First-principles data

Calculations on FeNi2 (space group I4/mmm) with DFT-r2SCAN yield a heat of formation of -0.07 eV atom⁻¹.
Calculations on aluminum nitride (space group #167) with DFT-r2SCAN yield a heat of formation of -1.03 eV atom⁻¹. Experiment gives AlN (P63mc) a formation enthalpy of -318 kJ/mol (298.15 K).
Calculations on K2Hf3O6(O2) (space group Cmcm) with HSE06, of the electrons alone, at long wavelengths yield a birefringence δ of 0.078 and a refractive index (RI) of 1.677.
With Boltzmann equation in r2SCAN, we obtain for AuCuGa2Te4 (space group #7) (temperature: 300) a directionally averaged lattice thermal conductivity κL at room temperature from the r2SCAN phonon BTE of 1.19 W m⁻¹ K⁻¹, a minimum over directions of the lattice thermal conductivity κl at room temperature from r2SCAN Boltzmann transport of 1.06 W m⁻¹ K⁻¹, a max-to-min anisotropy ratio of the phonon thermal conductivity at room temperature from r²SCAN BTE calculations of 1.27, a mean relative spectral width of the phonon modes at room temperature from Boltzmann transport theory at the r²SCAN level of 3.91 % and a fraction of the phonon thermal conductivity carried by interband tunneling at room temperature (r2SCAN BTE) of 9.45 %.
Calculations on B4MgNb (space group #191) with DFT-PBEsol yield a compression modulus of 202 GPa.
With DFT-r2SCAN, we obtain for GaLa2N2Zn (space group #99) a hyperbolic bandwidth of 0.25 eV, a CIELAB chroma C*ab of 22, a lightness L* of 66, an a* of 13, a yellowness (b*) of 18 and a minimum plasma frequency over polarization directions of 2.90 eV.
With DFT-r2SCAN, we obtain for O4SbY (space group #13) a crystal density of 6.02 g cm⁻³, a signed distance to the hull of all other phases (positive above) of 26 meV/atom and a cohesive energy of 5.61 eV atom⁻¹.
With r2SCAN0, we obtain for Be3Lu4O9 (space group #34) a theoretical Eg of 6.99 eV.
With rev-vdW-DF2, we obtain for In2Se6Ta3 (space group #187) a theoretical Eg of 0.00 eV.
Calculations on a CsCl-type AgLi(111) slab (space group #221) with DFT-r2SCAN yield a workfunction of 3.40 eV.
Calculations on Ga2GeN4Zn (space group #31) (temperature: 300) with DFT-HSE06 yield a BTE-predicted c-direction phonon thermal conductivity κph at room temperature in HSE06 of 97.81 W m⁻¹ K⁻¹.
Calculations on C4Mg6O7Si4 (space group #164) with DFT-r2SCAN yield a compression modulus of 186 GPa.
Calculations on Mo4C15O4N3Cl8 (space group Amm2) with r2SCAN+rVV10 (remark: the magnetic order is undecided) yield a net spin moment of 0.02 μ_B/atom.
With DFT-r2SCAN, we obtain for BiFe2GdO6 (space group #26) a shear modulus of 77 GPa and a modulus of elasticity in tension of 202 GPa.
With DFT-r2SCAN, we obtain for TlLaO3 (space group P63cm) a mean atomic volume of 16.6 A^3/atom.
With DFT-r2SCAN, we obtain for Au6InY2 (space group #139) a transport spin polarization (negative if minority spins dominate) of 0.00 %, a min. plasma freq. over all directions of 3.54 eV, a ħω_p (largest principal component) of 5.79 eV, a resistivity–mean free path product of 15.8 10⁻¹⁶ Ω m², a ρ × λ (best axis) of 13.1 10⁻¹⁶ Ω m² and a resistivity–mean free path product along the least favorable axis of 27.6 10⁻¹⁶ Ω m².
Calculations on Ag2BaMg3 (space group #191) with r2SCAN, with independent particles yield a film extinction coefficient at 365 nm of 2.32 and a film RI at 365 nm of 0.87.
With r2SCAN, quasi-harmonic to first order, we obtain for Mg4B6O13 (space group I-43m) a mean linear thermal expansion coefficient at room temperature from r2SCAN of 3.1 ppm/°C, a linear thermal expansivity α averaged from 300 K to 1000 K using the r2SCAN meta-GGA of 5.4 ppm/°C, a mode-averaged Grüneisen parameter at room temperature calculated with the r²SCAN functional of 0.67 and an αV BT (300 K, r²SCAN) of 1.64 MPa/K.
Calculations on K6O (space group #176) with DFT-r2SCAN yield a crystal density of 1.05 g cm⁻³, a signed distance to the hull of all other phases (positive above) of -4 meV/atom, a cohesive energy of 1.64 eV atom⁻¹ and a Fermi-level density of states of 0.49 per eV per atom.
With DFT-HSE06, we obtain for La3Cu3Bi4 (space group I-43d) a theoretical Eg of 0.53 eV.
Calculations on the (210) surface of KSr3Ta4O12 (space group P4/mmm) with DFT-r2SCAN yield an E_surf of 1.26 J/m2.
With r2SCANh, we obtain for HI2K (space group #58) a theoretical Eg of 5.17 eV.
Calculations on CaSe2Sn (space group #141) with r2SCANh yield a heat of formation of -1.36 eV atom⁻¹.
With DFT-HSE06, we obtain for chromium(II) fluoride (space group #136) (temperature: 300) (remark: without scattering by spins) a κL along the highest-κL direction (BTE, HSE06, 300 K) of 17.53 W m⁻¹ K⁻¹, a mean phonon thermal conductivity κph at room temperature for isotopically pure material (Boltzmann transport, HSE06) of 7.45 W m⁻¹ K⁻¹, an a-axis lattice thermal conductivity at room temperature (BTE, HSE06) of 2.39 W m⁻¹ K⁻¹, a bb component of the lattice thermal conductivity tensor at room temperature (BTE with HSE06 force constants) of 2.39 W m⁻¹ K⁻¹ and a BTE-predicted c-direction phonon thermal conductivity κph at room temperature in HSE06 of 17.53 W m⁻¹ K⁻¹.
With DFT-r2SCAN, we obtain for Mo4Ga3Al17 (space group P321) (spin-orbit: if heavy) a ρ(300 K) for 8 nm × 8 nm wire (r2SCAN, SOC-corrected where applicable) of 36.7 micro-ohm cm.
With r2SCANh, we obtain for CdK2S2SeSnTe (space group #1) a heat of formation of -0.96 eV atom⁻¹.
Calculations on LaO3Sr2 (space group #12) with r2SCAN+rVV10, from the optical spectrum yield a Drude plasma frequency of 1.92 eV.
Calculations on LaNiO3 (space group R-3c) with DFT-r2SCAN yield a second-largest principal plasma energy ħω_p as a fraction of the largest of 0.97, a solar absorption efficiency of a flat surface of 70 %, a daylight transmittance at a film thickness of 200 nm of 0.00 %, a −ε′/ε″ (555 nm) of 0.00, a reflectivity R(λ = 555 nm) of 24 % and a reflectance contrast between polarisations at 555 nm of 3 points.
With DFT-r2SCAN, we obtain for the (01-12) surface of CaAl2Ge2 (space group P-3m1) an E_surf of 0.85 J/m2.
Calculations on huttonite (thorium silicate) with DFT-r2SCAN yield a crystal density of 7.21 g cm⁻³, a signed distance to the hull of all other phases (positive above) of 13 meV/atom and a cohesive energy of 7.28 eV atom⁻¹. Experimentally, it has a density of 7.1 g/cm³ (huttonite (monazite type), single crystal, natural mineral, specific gravity).
With DFT-r2SCAN, we obtain for a B4Cs4O16SiTi3(112) slab (space group #121) an E_surf of 0.43 J/m2.
With DFT-r2SCAN, we obtain for AlBBeS4 (space group #82) a crystal density of 2.53 g cm⁻³, a signed distance to the hull of all other phases (positive above) of 64 meV/atom and a cohesive energy of 4.54 eV atom⁻¹.